First-principles data

- orthorhombic Zr₂TaNbN₄ (space group #25), substitutional scandium impurity at the zirconium site (Sc_Zr) (site 1 of 2), 25% Sc doping: vdW-DF-C09 near-Fermi-level density of states (DOS, window half-width ≈ 0.4 eV) 0.342 states/eV per atom
- orthorhombic Mg₆GaSb (space group #25), substitutional tin impurity at the antimony site (Sn_Sb), substituted fraction x = 1/4: PBE near-Fermi-level density of states (DOS, window half-width ≈ 0.4 eV) 0.431 states/eV per atom
- cubic SrPbNb₂O₆ (space group #225), substitutional thallium impurity at the lead site (Tl_Pb), substituted fraction x = 1/4: PBEsol near-Fermi-level density of states (DOS, window half-width ≈ 0.4 eV) 0.282 states/eV per atom
- trigonal W₂Ti₂C₃Si (space group #164): r2SCAN near-Fermi-level density of states (DOS, window half-width ≈ 0.4 eV) 0.381 states/eV per atom
- Ta2NbMoCo12 (space group Imm2): WC (remark: doubtful: the average over energy may be far from the value at the Fermi level itself, and can even change the other way) near-Fermi-level density of states (DOS, window half-width ≈ 0.4 eV) 1.042 states/eV per atom
- monoclinic NiCu₂Al₃ (space group #10), substitutional cobalt impurity at the nickel site (Co_Ni), substituted fraction x = 1/4: LDA near-Fermi-level density of states (DOS, window half-width ≈ 0.4 eV) 0.240 states/eV per atom
- rhombohedral InAlNSb (space group #160), neutral indium vacancy (V_In), 28-site supercell: r2SCAN near-Fermi-level density of states (DOS, window half-width ≈ 0.4 eV) 0.180 states/eV per atom
- trigonal TaWS₂Se₂ (space group #156), neutral interstitial sulfur (Sᵢ), 24-site supercell: rev-vdW-DF2 near-Fermi-level density of states (DOS, window half-width ≈ 0.4 eV) 0.300 states/eV per atom
- monoclinic TiNbAl₆ (space group #12), substitutional gallium impurity at the aluminum site (Ga_Al) (next to 8 Al, 1 Nb and 3 Ti), substituted fraction x = 1/18: r2SCAN+D3(BJ) near-Fermi-level density of states (DOS, window half-width ≈ 0.4 eV) 0.296 states/eV per atom
- Cu3Al (space group Pmmm), neutral Al vacancy, 32-atom cell: AM05 near-Fermi-level density of states (DOS, window half-width ≈ 0.4 eV) 0.295 states/eV per atom
- IrCo2NiAl4 (space group P4/mmm), Zn substituting for Ni, 1 in 4: PBEsol near-Fermi-level density of states (DOS, window half-width ≈ 0.4 eV) 0.395 states/eV per atom, spin polarization ratio near the Fermi energy 7.61 %, highest spin moment of any atom 0.487 Bohr magnetons
- hexagonal ZrNbN₂ (space group #187), neutral interstitial nitrogen (Nᵢ), 36-site supercell: PBE near-Fermi-level density of states (DOS, window half-width ≈ 0.4 eV) 0.342 states/eV per atom
- tetragonal NaLiGaH₂ (space group #107): rSCAN near-Fermi-level density of states (DOS, window half-width ≈ 0.4 eV) 0.084 states/eV per atom
- orthorhombic Co₂Ge (space group #62): PBEsol near-Fermi-level density of states (DOS, window half-width ≈ 0.4 eV) 1.062 states/eV per atom, spin polarization ratio near the Fermi energy -17.34 %, highest spin moment of any atom 0.534 Bohr magnetons
- hexagonal Mn₂P (space group #189), substitutional boron impurity at the phosphorus site (B_P) (site 1 of 2), substituted fraction x = 1/9: PBE near-Fermi-level density of states (DOS, window half-width ≈ 0.4 eV) 0.827 states/eV per atom, spin polarization ratio near the Fermi energy 24.57 %, M_tot per cell 28.84 Bohr magnetons, highest spin moment of any atom 2.526 Bohr magnetons
- cubic Rb₂WCl₆ (space group #225), neutral chlorine vacancy (V_Cl), 36-site supercell: PBE (remark: doubtful) near-Fermi-level density of states (DOS, window half-width ≈ 0.4 eV) 0.860 states/eV per atom
- hexagonal TaMoC₂ (space group #187), substitutional niobium impurity at the tantalum site (Nb_Ta), 25% Nb doping: rSCAN near-Fermi-level density of states (DOS, window half-width ≈ 0.4 eV) 0.481 states/eV per atom
- HfMoN2 (space group P-6m2), neutral Mo vacancy, 32-atom cell: PBE near-Fermi-level density of states (DOS, window half-width ≈ 0.4 eV) 0.476 states/eV per atom
- orthorhombic Ta₃Nb₂N₅ (space group #38), substitutional sulfur impurity at the nitrogen site (S_N) (site 2 of 5), 20% S doping: LDA near-Fermi-level density of states (DOS, window half-width ≈ 0.4 eV) 0.239 states/eV per atom
- orthorhombic NiAl₂O₄ (space group #70): PBEsol (remark: doubtful) near-Fermi-level density of states (DOS, window half-width ≈ 0.4 eV) 0.415 states/eV per atom, spin polarization ratio near the Fermi energy -99.90 %
- orthorhombic MgAgN (space group #62): vdW-DF-C09 near-Fermi-level density of states (DOS, window half-width ≈ 0.4 eV) 0.161 states/eV per atom
- orthorhombic Sr₃Ir₂O₇ (space group #68), neutral interstitial hydrogen atom (Hᵢ), 48-site supercell: r2SCAN near-Fermi-level density of states (DOS, window half-width ≈ 0.4 eV) 0.442 states/eV per atom
- Y4TiNi3O12 (space group P-1): r2SCAN+rVV10 near-Fermi-level density of states (DOS, window half-width ≈ 0.4 eV) 0.094 states/eV per atom, spin polarization ratio near the Fermi energy 79.44 %, highest spin moment of any atom 1.503 Bohr magnetons
- monoclinic WRu₃O₈ (space group #10), neutral oxygen vacancy (V_O) (site 2 of 4), 24-site supercell: AM05 near-Fermi-level density of states (DOS, window half-width ≈ 0.4 eV) 0.660 states/eV per atom
- MgAg (space group R-3m): r2SCAN near-Fermi-level density of states (DOS, window half-width ≈ 0.4 eV) 0.276 states/eV per atom
- tetragonal AlNi (space group #123): r2SCAN (remark: doubtful) near-Fermi-level density of states (DOS, window half-width ≈ 0.4 eV) 0.409 states/eV per atom
- orthorhombic Ba₂AlSb (space group #38), neutral interstitial barium (Baᵢ), 32-site supercell: PBEsol (remark: doubtful: the average over energy may be far from the value at the Fermi level itself, and can even change the other way) near-Fermi-level density of states (DOS, window half-width ≈ 0.4 eV) 0.626 states/eV per atom
- rhombohedral Sn₃Si₇ (space group #160): LDA near-Fermi-level density of states (DOS, window half-width ≈ 0.4 eV) 0.066 states/eV per atom
- cubic CuNi₂O₄ (space group #227), neutral copper vacancy (V_Cu), 28-site supercell: PBEsol near-Fermi-level density of states (DOS, window half-width ≈ 0.4 eV) 0.492 states/eV per atom, highest spin moment of any atom 0.003 Bohr magnetons
- rhombohedral Zr₃TaC₄ (space group #166), neutral zirconium vacancy (V_Zr) (site 2 of 2), 32-site supercell: r2SCAN near-Fermi-level density of states (DOS, window half-width ≈ 0.4 eV) 0.254 states/eV per atom
- A15 Nb₃Ga, substitutional aluminum impurity at the gallium site (Al_Ga), 25% Al doping: PBEsol near-Fermi-level density of states (DOS, window half-width ≈ 0.4 eV) 1.250 states/eV per atom
- HfSeTe (space group P3m1), neutral Se vacancy (site 3 of 3), 36-atom cell: PBE+D3(BJ) near-Fermi-level density of states (DOS, window half-width ≈ 0.4 eV) 0.346 states/eV per atom